Crystal & Symmetry & Functional & Result \\
\hline
Li2(BH4)(NH2) & R-3 & DFT-r2SCAN & mh* (ab plane) 19 m₀ \\
LiPb2GaCl6 & R3 & r2SCAN+rVV10 & mh* (ab plane) 7.0 m₀; m*h,∥c 2.3 m₀ \\
barium hydride iodide (BaHI) & P4/nmm & r2SCAN+rVV10 & mh* (ab plane) 1.1 m₀; m*h,∥c 0.55 m₀ \\
B2AsP & P-4m2 & DFT-r2SCAN & mh* (ab plane) 0.31 m₀; m*h,∥c 0.30 m₀ \\
Ba4PtO6 & R-3c & DFT-r2SCAN & mh* (ab plane) 1.8 m₀; m*h,∥c 1.3 m₀ \\
C12H6Br4O4S & C2/c & r2SCAN+rVV10 & hole effective mass along a direction 9° from [101] 1.4 m₀; hole effective mass at 23 degrees from the crystallographic c direction 8.1 m₀ \\
AgAlP2O7 & P21/c & DFT-r2SCAN & hole effective mass along a direction 13° from [10−1] 14 m₀; hole effective mass along a direction 3° from [101] 37 m₀; hole effective mass along [010] 44 m₀ \\
Ba2ZnTeS5 & Cmc21 & r2SCAN+rVV10 & effective hole mass parallel to a 0.72 m₀; m*h,∥c 0.81 m₀; hole effective mass along [010] 1.8 m₀ \\
Zn3Al2Cr12Se24 & I-4m2 & DFT-r2SCAN & mh* (ab plane) 5.0 m₀; m*h,∥c 18 m₀ \\
Mg2InSbO6 & R3 & DFT-r2SCAN & mh* (ab plane) 4.9 m₀; m*h,∥c 3.0 m₀ \\
Pb2NiPuO8 & Cmmm & r2SCAN+U & hole effective mass along [010] 3.7 m₀; effective hole mass parallel to a 4.0 m₀; m*h,∥c 4.4 m₀ \\
C8H8ClNO & Cc & r2SCAN+rVV10 & hole effective mass at 3° from the normal to the bc plane 2.5 m₀; hole effective mass at 3 degrees from the crystallographic c direction 7.4 m₀; hole effective mass along [010] 26 m₀ \\
Tl2Zr2SnSe6 & C2/m & r2SCAN+rVV10 & hole effective mass at 2° from the normal to the bc plane 0.35 m₀; hole effective mass along [010] 0.70 m₀; hole effective mass at 2 degrees from the crystallographic c direction 0.80 m₀ \\
Rb4Au2ICl & P2/m & r2SCAN+rVV10 & hole effective mass along [010] 1.9 m₀; hole effective mass along a direction 11° from [10−1] 9.5 m₀; hole effective mass along a direction 11° from [101] 24 m₀ \\
Cs4La3PuTe8 & R-3m & r2SCAN+rVV10 & mh* (ab plane) 4.8 m₀; m*h,∥c 27 m₀ \\
Rb6Cu2O5 & Cm & DFT-r2SCAN & hole effective mass along a direction 8° from [101] 6.8 m₀; hole effective mass along a direction 10° from [10−1] 40 m₀ \\